Calculated properties

Compound; Space group; System; Method; Remark; Zr-91 spin-dipolar hyperfine constant A_dip (A∥ = A_iso + 2A_dip) [MHz]
HfZrO4 (hafnium zirconate); Pc; (Sc_Hf–N_O) defect complex, polar orthorhombic phase, Hf and Zr in alternate (001) planes, charge +1, spin 1/2, on the O site with 2 Hf and 1 Zr at a mean 2.11 Å, about C1 symmetry, nucleus: Zr with 6 O at 2.04 to 2.24 Å and 1 N at 2.21 Å, 2.21 Å from the atom with the most spin; DD-PBE0 on HSE06 geometries; the isotropic part lacks core polarization; 0.16
baddeleyite (zirconium oxide); -; (C_O–Al_Zr) defect complex, charge 0, spin 1/2, on the O site with 3 Zr at a mean 2.09 Å, about C1 symmetry, nucleus: Zr with 7 O at 2.06 to 2.29 Å and 1 C at 2.78 Å, 2.78 Å from the atom with the most spin; DD-PBE0 on HSE06 geometries; "this charge is never the stable one; the isotropic part lacks core polarization"; -2.61